Computed values

single N-for-O substitution in amorphous-phase InGaZnO4, average over sites, Fermi energy at the conduction band bottom, with respect to ½N2 and ½O2 by DD-PBE0 (remark: a learned potential made the glass; not checked against measurements, and a related check on crystals missed) → formation energy (charge +1) 6.17 eV, formation energy (charge -1) 3.49 eV